DFT results

With r2SCAN molecular dynamics, we obtain for the N PKA in trisilicon tetranitride (β-Si3N4 structure, on a threefold axis, bonded to 3 Si, 182-atom cell at 0 K, kicked about 3° off the line of one of its bonds, towards that neighbour, 3° from pointing at a bonded neighbour, 87° from the c axis, on a line that passes 0.1 Å from the Si atom 1.7 Å ahead) (remark: not checked against measurements; may depend on what counts as a vacant site; there may be one vacancy fewer; a lower window of damage may have been missed) a displacement threshold energy Ed for creating a Frenkel pair of any atom of 53.8 eV.